Simulation summary

Formula  Symmetry  Case  Method  Energy of substitution [eV]
Nb6FeSn  Pm-3  Zn substituting for Fe, 1 in 4  DFT (PBEsol)  -0.2